Computed values

In the lab, NaCl (Fm-3m) shows a surface energy of 0.3 J/m² (experimental). revPBE gives the (110) facet of B1 NaCl (4.0 Å thick layer) (remark: doubtful: it includes the strain energy of another functional's geometry) a surface energy σ of 0.20 J m-2.

SevenNet-l3i5 (machine-learned potential) gives the (100) facet of ordered W0.5Mo0.5 (Cmmm, No. 65) (7.8 Å thick layer) a surface energy σ of 4.24 J m-2.

SevenNet-0 (machine-learned potential) predicts that the (10-10) facet of MoCrC2 (P-3m1, No. 164) (9.7 Å thick layer) has a surface energy σ of 1.49 J m-2.

PBEsol gives the (10-10) facet of Pt2Al3 (P-3m1, No. 164) (14.6 Å thick layer) a surface energy σ of 2.14 J m-2.

LDA+U predicts that the (010) facet of ordered Hf0.5Zr0.25Ti0.25O2 (Cmm2, No. 35) (10.2 Å thick layer) (remark: doubtful: it includes the strain energy of another functional's geometry) has a surface energy σ of 1.35 J m-2.

PET-MAD-S 1.6 (machine-learned potential) gives the (11-20) facet of ZrMoN2 (P-6m2, No. 187) (7.5 Å thick layer) a surface energy σ of 1.80 J m-2.

rVV10 gives the (0001) surface of alpha-Ga2O3 (R-3c) (4.5 Å film) (remark: doubtful: it includes the strain energy of another functional's geometry) a surface energy σ of 1.43 J m-2.

As measured, MgO (Fm-3m) has a mean surface energy of 1 J/m² (298 K, in vacuum or inert gas). revPBE predicts that the (110) facet of periclase (MgO) (17.9 Å thick layer) (remark: doubtful: it includes the strain energy of another functional's geometry) has a surface energy σ of 2.00 J m-2.

r2SCAN gives the (010) facet of Cu2GeSe3 (Cc, No. 9) (11.8 Å thick layer) (remark: doubtful: it includes the strain energy of another functional's geometry) a surface energy σ of 0.41 J m-2.

Measurements on Pt (Fm-3m) find a mean surface energy of 2.28 J/m² (at the melting point). PBE gives the (110) surface of Pt (Fm-3m) (12.6 Å film) a surface energy σ of 1.87 J m-2.

r2SCAN predicts that the (110) facet of RuNiAl2 (P4/mmm, No. 123) (6.3 Å thick layer) has a surface energy σ of 2.13 J m-2.

PBE predicts that the (11-20) facet of KNaGe7 (P3m1, No. 156) (9.4 Å thick layer) has a surface energy σ of 0.34 J m-2.

PBEsol predicts that the (110) facet of face-centered cubic Rh (8.0 Å thick layer) has a surface energy σ of 2.84 J m-2.

As measured, InAs (F-43m) has a surface energy of 0.43 J/m² (single crystal, (110) face, indentation). PBEsol predicts that the (001) facet of NaCl-type InAs (14.1 Å thick layer) has a surface energy σ of 0.46 J m-2.

revPBE predicts that the (100) facet of NaCuSe (P4/nmm, No. 129) (10.1 Å thick layer) (remark: doubtful: it includes the strain energy of another functional's geometry) has a surface energy σ of 0.26 J m-2.

PET-OMat-S (machine-learned potential) predicts that the (11-20) surface of SnHfGe2 (R3m) (8.7 Å film) (remark: doubtful: the cells may differ in a second way, such as a distortion that only some of them made, so their differences needn't come from the stated change) has a surface energy σ of -0.30 J m-2.